First-principles data

Compound, Symmetry, Theory, Result
CuAu-ordered Ga₀.₅Al₀.₅N, -, GW (G₀W₀@r²SCAN), calculated band gap 4.67 eV
Cu₅Ni, "Cm, monoclinic", r2SCAN, states at the Fermi level per eV per atom of its element (Ni 3d) 0.92; states at the Fermi level per eV per atom of its element (Cu 3d) 0.13